We ran r2SCAN+rVV10 on Pd_5 on hydroxylated monoclinic HfO2(-111) (2.3 terminal, 2.3 bridging OH per nm²) (most stable flat-lying geometry) and found that its shortest Pd-Pd bond length in the cluster is 2.54 Å, its distance to the nearest surface O atom is 2.10 Å, its total Bader charge of the cluster is 0.03 e, its m_s of the cluster (Hirshfeld, net) is 0.1 μB and its adhesion energy relative to the free cluster frozen in its supported geometry (positive = bound) is 5.20 eV.